Calculated properties

Formula & Space group & System & Method & Remark & Result & lab value \\
\hline
Sn$_{4}$Pt$_{3}$ & No. 12 & - & SG4 & - & density of states within about 0.4 eV of the Fermi level 0.339 states/eV per atom & - \\
RbIn2TlSe4 & P-6m2 & - & DFT-r2SCAN & without LO-TO splitting & highest zone-center phonon 206 cm-1 & - \\
SiO$_{2}$ & No. 5 & uniaxially strained by +0.75% along [100] & DFT (LDA) & - & computed band gap 5.7 eV & unstrained SiO2 (quartz, P3121): band gap = 9.0 eV (approximate) \\
Mo$_{2}$NbCN$_{2}$ & No. 38 & - & DFT-r2SCAN & - & lattice constant a 2.831 Å; lattice constant b 2.913 Å; lattice constant c 15.13 Å; density 8.644 g/cm³; mean distance to the nearest neighbour 2.192 Å & - \\
Cs$_{2}$Sb$_{2}$STe$_{3}$ & No. 1 & - & DFT-r2SCAN & - & volume 45 Å³/atom & - \\
CaSr$_{7}$P$_{4}$ & No. 160 & - & rVV10 & - & volume 41 Å³/atom & - \\
BeAg2HfTe3Se & P1 & - & DFT-HSE06 & - & computed band gap 1.9 eV & - \\
Sc$_{3}$GaN$_{3}$As & No. 156 & - & DFT-HSE06 & - & volume 16 Å³/atom & - \\